Calculated properties

At the HSEsol+SOC level, a trigonal ordered Ba₀.₅Ca₀.₅AuAs(112̄0) slab (space group P3̄m1, no. 164) (film 8.9 angstroms in thickness) (remark: doubtful: it includes the strain energy of another functional's geometry) shows a surface energy of 0.8 J/m2.
At the SevenNet-0 (machine-learned potential) level, tetragonal Zr-V-Ru compound Zr₅VRu₄ (space group P4/mmm, no. 123) (remark: not the ground state) shows a volume of 18 Å³/atom.
According to PET-OMat-S (machine-learned potential), orthorhombic Ti-Cu-Ag compound Ti₄CuAg₅ (space group Amm2, no. 38) (remark: doubtful: the cell and its end members may not have kept one structure) has an energy of mixing from Ti2Cu3 and Ti2Ag3 in the I4/mmm structure of 28.82 meV/atom.
According to HISS, Nb5Fe4Si4 (space group I4/m) has a density of states within about 0.4 eV of the Fermi level of 0.401 states/eV per atom.
At the r2SCAN level, a neutral H interstitial in Zr5Ti3N4 (space group Pmm2) (36-atom cell) shows a density of states within about 0.4 eV of the Fermi level of 0.468 states/eV per atom.
According to r2SCAN+rVV10, Fe_Cu in orthorhombic copper indium chromium sulfide CuInCrS₄ (space group Imma, no. 74) (1 of 4 replaced) has a density of states within about 0.4 eV of the Fermi level of 0.382 states/eV per atom, a spin polarisation near the Fermi level of 49.92 %, a net spin moment of the cell of 15.03 μB and a largest spin moment on one atom of 3.622 μB.
According to HSE06, trigonal radium cadmium antimonide RaCd₂Sb₂ (space group P3̄m1, no. 164) has a computed band gap of 0.5 eV.
According to PBEsol, In substituting for Cr in rock-salt CrN (space group Fm-3m) (1 in 16) (remark: not the ground state) has a density of states within about 0.4 eV of the Fermi level of 0.901 states/eV per atom, a spin polarisation near the Fermi level of 53.49 % and a largest spin moment on one atom of 1.812 μB.
According to r2SCAN, a tetragonal Ta-W-Mo compound Ta₃WMo₂(1 0 1) slab (space group P4/mmm, no. 123) (film 12.1 angstroms in thickness) has a mean distance to the nearest neighbour of 2.712 Å, a distance between the film's outermost nuclei of 10.82 Å and a shortest distance between two atoms of 2.642 Å.
According to BEEF-vdW, monoclinic Sn₃VSSe₇ (space group Cm, no. 8) (remark: doubtful: it includes the strain energy of another functional's geometry) has an energy of formation of -0.4 eV/atom.
According to vdW-DF-C09, neutral Sbᵢ in rhombohedral GeSb₂Se₄ (space group R3m, no. 160) (28-site supercell, all Δμ = 0 relative to the elemental phases) (remark: doubtful: it includes the strain energy of another functional's geometry) has a defect formation energy of 2.7 eV.
According to r2SCAN+SOC, a neutral N vacancy (site 3 of 4) in V3W3N4 (space group P4mm) (40-atom cell) has a density of states within about 0.4 eV of the Fermi level of 0.490 states/eV per atom.
At the r2SCAN level, a (100)-oriented slab of Fe-Co-Ni compound Fe₂Co₃Ni₂ (thickness ≈ 8 Å, indices referred to the ordered cell, Cu substituted for the outermost Fe) shows a work function of 4.5 eV.
According to optPBE-vdW, tetragonal IrCoRh₂Mn₂Si₂ (space group P4̄m2, no. 115) has a net moment of 1.2 μB/atom.
According to PBEsol+SOC, a tetragonal neptunium arsenide NpAs₂(1 0 0) slab (space group P4/nmm, no. 129) (film 3.9 angstroms in thickness) has a surface energy of 1.3 J/m2.
At the r2SCAN level, Sb_Ge in hexagonal AlTi₄GeC₂ (space group P6̄m2, no. 187) (1 of 4 replaced) shows a lattice constant a of 3.087 Å, a lattice constant c of 13.37 Å, a mean distance from the doped site to its 12 nearest neighbours of 2.945 Å and a change in volume per atom of 1.420 %.
According to HSE06, In substituting for Ti in TiSi5C6 (space group R3) (1 in 4) has a computed widest gap near the Fermi level of 1.935 eV, a computed gap between filled and empty levels of 0.607 eV, a net spin moment of the cell of 1 μB and a largest spin moment on one atom of 0.236 μB.
At the HSE06 level, monoclinic ordered LiAlSe₀.₅S₁.₅ (space group C2, no. 5) shows a volume of 21 Å³/atom.
At the WC level, the (001) surface of K2IrCl2Br4 (space group C2/m) (11.7 Å film) shows a density of states within about 0.2 eV of the Fermi level of 0.708 states/eV per atom, a spin polarisation near the Fermi level of -66.27 % and a largest spin moment on one atom of 0.472 μB.
At the PBEsol level, Se_Br in orthorhombic K₃F₂Br (space group Immm, no. 71) (1 of 5 replaced) shows a net spin moment of the cell of 1 μB and a largest spin moment on one atom of 0.818 μB.
According to HSE06, a trigonal Eu₂O₂S(101̄1) slab (space group P3̄m1, no. 164) (film 8.9 angstroms in thickness) (remark: doubtful) has an electron affinity of 1.6 eV.
At the r2SCAN level, Au_Cd (site 2 of 3) in rhombohedral scandium cadmium indium oxide ScCd₃InO₆ (space group R3m, no. 160) (1 of 12 replaced) shows a substitution energy of 3.7 eV.
Measurements on bulk Al (Fm-3m) find a band gap of 0 eV (a metal, no gap). At the PBEsol level, a hcp Al(101̄1) slab (space group P6₃/mmc, no. 194) (film 19.6 angstroms in thickness) shows a computed band gap of 0.0 eV.
At the MS2 level, Sc3Zn4SnSi (space group P-6) (remark: doubtful: it includes the strain energy of another functional's geometry) shows an energy of formation of -0.5 eV/atom.